Q: What does r2SCAN meta-GGA give for CaRh4Zn8 [I4/mmm] (no spin)?
A: The mass per unit volume is 8.06 g/cm^3, the E_coh is 3.17 eV per atom and the density of states at the Fermi level is 0.322 per eV per atom.

Q: What does r2SCAN meta-GGA give for Sc3NiSi2 [Pnma]?
A: The bulk modulus K is 97 GPa.

Task: estimate the r2SCAN meta-GGA result for the (111) surface of L21 Ni2MnGa.
Answer: surface energy γ 1.93 J/m2

Task: estimate the r2SCAN meta-GGA result for the (10-16) surface of LuCu2Ga [P63/mmc].
Answer: surface energy γ 1.52 J/m2

Q: What does DD-RSH-CAM with spin-orbit coupling give for Ga2GeO5 [P-1]?
A: The theoretical lowest direct band-to-band transition energy minus band gap in DD-RSH-CAM is 0.07 eV.

Q: What does r2SCAN+rVV10 give for LaBi [Fm-3m]?
A: The elongation of the equilibrium crystal habit is 1, the flatness of the Wulff polyhedron is 1, the relative area of the most exposed facet family in the Wulff construction is 100 %, the surface energy weighted by Wulff facet area fractions is 0.645 J/m2, the energy of formation for a particle 5 nanometres in size is -1.087 eV per atom and the sphericity Ψ of the equilibrium particle shape is 0.81.

Q: What does the study of a defect in DD-RSH-CAM (with r2SCAN's lattice and size correction) give for a substitutional Bi impurity at the Ti site in orthorhombic CaTiO3 [Pnma]?
A: The DD-RSH-CAM donor ionization energy is 1.64 eV, the EA − E_VBM of the defect (DD-RSH-CAM) is 3.28 eV and the deepest defect level from the nearest band edge (DD-RSH-CAM) is 1.64 eV.

Q: What does r2SCAN meta-GGA give for a neutral vacant In site in InAlSe2 [I4/mcm]?
A: The vacancy-induced change in total magnetic moment is 0.00 μB.

Q: What does r2SCAN meta-GGA give for Ti5Nb3 [Pmm2]?
A: The bulk modulus K is 120 GPa.

Task: estimate the r2SCAN+rVV10 result for RbAs [P212121].
Answer: magnetic moment 0.00 μB/atom

Task: estimate the r2SCAN+U result for Bi2NiO6 [P42/mnm].
Answer: largest atom-resolved magnetic moment 1.69 μB, μ0M 0.00 T and min(E_non-FM) − EFM -12 meV per magnetic atom

Task: estimate the r2SCAN+U result for Ni8GaSn8O3(BO3)15 [R3] (remark: the magnetic order is undecided).
Answer: magnetic moment 0.00 μB/atom

Task: estimate the r2SCAN meta-GGA result for the (210) surface of BaPbP [P4/nmm].
Answer: work function φ 3.23 eV

Q: What does DFT-LDA give for the (0001) surface of Hf2Ga3C4 [P63/mmc]?
A: The surface energy γ is 0.81 J/m2.

Task: estimate the r2SCAN meta-GGA result for the (100) surface of Ca3NBr3 [P21/m].
Answer: surface energy γ 0.21 J/m2

Task: estimate the r2SCAN meta-GGA result for Mg7ReO6(O2)5 [P1].
Answer: mass per unit volume 4.27 g/cm^3, energy above the convex hull of competing phases 326 meV/atom and E_coh 4.47 eV per atom

Task: estimate the r2SCAN meta-GGA result for BaMn3O6 [Pnma].
Answer: mass per unit volume 5.17 g/cm^3, energy above the convex hull of competing phases 23 meV/atom and E_coh 5.21 eV per atom

Task: estimate the r2SCAN meta-GGA result for the (110) surface of CsCl-type CaPd [Pm-3m].
Answer: DFT-r2SCAN adsorption energy of atomic oxygen -1.53 eV, E_ads of CO (r2SCAN) -1.42 eV and E_ads(O) − E_ads(CO) (r²SCAN) -0.116 eV

Q: What does r2SCAN meta-GGA give for rhombohedral PbNb2O6 [R3m]?
A: The self-trapped electron level depth is 1.19 eV, the self-trapping energy of the electron polaron is 0.48 eV and the depth of the self-trapped electron level on Nb is 1.19 eV.

Q: What does r2SCAN meta-GGA give for AgZn3InS5 [P1]?
A: The lowest antisite pair formation energy is 0.12 eV.

Task: estimate the r2SCAN+rVV10 result for the (01-15) surface of alpha-Al2O3.
Answer: surface energy γ 2.52 J/m2
When Al2O3 (R-3c) is measured, the mean surface energy is 1 J/m² (from equilibrium with liquid nickel, sessile drop).

Task: estimate the r2SCAN+rVV10 result for NaAlTe3 [P21/c].
Answer: magnetic moment 0.00 μB/atom

Task: estimate the r2SCAN meta-GGA result for Zr5Al [Cmmm].
Answer: formation energy from the elements -0.17 eV per atom

Q: What does r2SCAN+rVV10 give for Bi7NbAs8S24 [P1]?
A: The mass per unit volume is 5.09 g/cm^3, the energy above the convex hull of competing phases is 72 meV/atom and the E_coh is 3.38 eV per atom.

Task: estimate the r2SCAN+rVV10 result for LaMgGa4 [P6/mmm].
Answer: mass per unit volume 6.07 g/cm^3, energy above the convex hull of competing phases 15 meV/atom, E_coh 3.53 eV per atom and density of states at the Fermi level 0.29 per eV per atom

Task: estimate the r2SCAN meta-GGA result for Ti7Sn3O20 [Cmmm].
Answer: elongation of the equilibrium crystal habit 1.78, flatness of the Wulff polyhedron 1, relative area of the most exposed facet family in the Wulff construction 35 %, surface energy weighted by Wulff facet area fractions 0.92 J/m2, energy of formation for a particle 5 nanometres in size -2.762 eV per atom and sphericity Ψ of the equilibrium particle shape 0.838

Task: estimate the r2SCAN meta-GGA result for a neutral vacant Se site in Cu2GeTe2Se [Imm2].
Answer: vacancy-induced change in total magnetic moment 0.00 μB

Task: estimate the r2SCAN+rVV10 result for LiHg2AlSe4 [I-4].
Answer: magnetic moment 0.00 μB/atom

Task: estimate the r2SCANh result for InSbSe [P-3m1].
Answer: theoretical energy band gap 0.81 eV

Task: estimate the r2SCAN+D4 result for AgBrF5 [P-1].
Answer: formation energy from the elements -1.09 eV per atom

Task: estimate the r2SCAN+rVV10 result for Nb2B [I4/mcm].
Answer: mass per unit volume 7.97 g/cm^3, energy above the convex hull of competing phases 91 meV/atom, E_coh 7.13 eV per atom and density of states at the Fermi level 0.54 per eV per atom

Q: What does r2SCAN meta-GGA give for the (114) surface of Y3HfGa12 [P4/mmm]?
A: The work function φ is 4.01 eV.